{"compound": "MgAs2Se4", "space_group": "C2/m, #12", "method": "MPB, on r2SCAN with the gap of HSE06", "smallest centre-to-centre separation of a waveguide pair at λ = 1310 nm [nm]": 884}
{"compound": "Cu3NbTe2S2", "space_group": "Cmm2, #35", "method": "MPB, on r2SCAN with the gap of HSE06", "smallest centre-to-centre separation of a waveguide pair at λ = 1310 nm [nm]": 1066}
{"compound": "YSbS3", "space_group": "Pnma", "method": "MPB, on r2SCAN with the gap of HSE06", "smallest centre-to-centre separation of a waveguide pair at λ = 1310 nm [nm]": 987}